| Crystal | Space group | Case | Functional | Result |
|---|---|---|---|---|
| YAu4Ag | F-43m | Va_Ag[0] center, periodic cell with 24 atoms | DFT-LDA | density of states within about 0.4 eV of the Fermi energy 0.444 states/eV per atom |
| TiZrS2Se2 | P-3m1 | O_i[0] center, periodic cell with 24 atoms | rev-vdW-DF2 | density of states within about 0.4 eV of the Fermi energy 0.336 states/eV per atom |
| W4GeSi7 | Amm2 | - | DFT (PBEsol) | density of states within about 0.4 eV of the Fermi energy 0.154 states/eV per atom |
| CoAl7 | P-6m2 | Cu_Co center, substitution level 1/4 | r2SCAN meta-GGA | density of states within about 0.4 eV of the Fermi energy 0.387 states/eV per atom; spin polarisation near the Fermi level -5.80 %; total spin moment per cell 2.199 Bohr magnetons; maximum site-projected spin moment 0.912 Bohr magnetons |
| InGa2Bi3 | P3m1 | Bi_Ga[0] center (site 2 of 2), periodic cell with 24 atoms | DFT (PBE) | density of states within about 0.4 eV of the Fermi energy 0.224 states/eV per atom |
| Sn2CSi | P-4m2 | Ga_Sn center, substitution level 1/16 | DFT (PBEsol) | density of states within about 0.4 eV of the Fermi energy 0.203 states/eV per atom |
| NiTi2 | Fm-3m | - | AM05 | density of states within about 0.4 eV of the Fermi energy 1.594 states/eV per atom |
| HfZr3Ti2N6 | P-3m1 | - | DFT (PBEsol) | density of states within about 0.4 eV of the Fermi energy 0.344 states/eV per atom |
| TiMo | Pm-3m | - | DFT (PBEsol) | density of states within about 0.4 eV of the Fermi energy 1.445 states/eV per atom |
| Ti2CGe MAX phase | - | Mo_Ti center, substitution level 1/16 | DFT (PBE) | density of states within about 0.4 eV of the Fermi energy 0.443 states/eV per atom |
| vaesite (NiS2) | - | Va_Ni[0] center, periodic cell with 24 atoms | DFT-LDA | density of states within about 0.4 eV of the Fermi energy 0.661 states/eV per atom |
| ZrVAl6 | P4/mmm | - | DFT (PBEsol) | density of states within about 0.4 eV of the Fermi energy 0.583 states/eV per atom; spin polarisation near the Fermi level 24.11 %; maximum site-projected spin moment 1.249 Bohr magnetons |
| Ge3C | P-3m1 | As_Ge center (next to 4 Ge), substitution level 1/24 | DFT-LDA | density of states within about 0.4 eV of the Fermi energy 0.193 states/eV per atom |
| MoB2 | P63/mmc | - | DFT (PBE) | density of states within about 0.4 eV of the Fermi energy 0.295 states/eV per atom |
| Ta3Nb3C2N | P3 | - | DFT (PBEsol) | density of states within about 0.4 eV of the Fermi energy 0.364 states/eV per atom |
| Nb5CN4 | I4/m | - | DFT (PBEsol) | density of states within about 0.4 eV of the Fermi energy 0.400 states/eV per atom |
| In4P2NSb | Pmm2 | Sn substituting for In (next to 2 N), 25% Sn | DFT (PBE) | density of states within about 0.4 eV of the Fermi energy 0.129 states/eV per atom |
| InGaSe3 | R3c | Ge_Ga center, 12.5% Ge doping | DFT (PBE) | density of states within about 0.4 eV of the Fermi energy 0.097 states/eV per atom |
| ZrWS2Se2 | P3m1 | - | optB88-vdW | density of states within about 0.4 eV of the Fermi energy 0.244 states/eV per atom |
| Pt5SbSi | P4/mmm | Ir_Pt center (11-fold site), 20% Ir doping | r2SCAN+rVV10 | density of states within about 0.4 eV of the Fermi energy 0.256 states/eV per atom |
| AuSn2 | Pbca | Va_Sn[0] center (site 1 of 2), periodic cell with 24 atoms | LAK | density of states within about 0.4 eV of the Fermi energy 0.326 states/eV per atom |
| YB4 | P4/mbm | - | DFT-LDA | density of states within about 0.4 eV of the Fermi energy 0.113 states/eV per atom |
| Sr3CaPd4In2 | P1 | - | r2SCAN meta-GGA | density of states within about 0.4 eV of the Fermi energy 0.428 states/eV per atom; formation energy referenced to the C2/c phases of Sr2Pd2In and Ca2Pd2In 5.730 meV atom⁻¹ |
| LaIr3 | C2/m | Va_La[0] center (20-fold site), periodic cell with 36 atoms | DFT (PBEsol) | density of states within about 0.4 eV of the Fermi energy 0.904 states/eV per atom |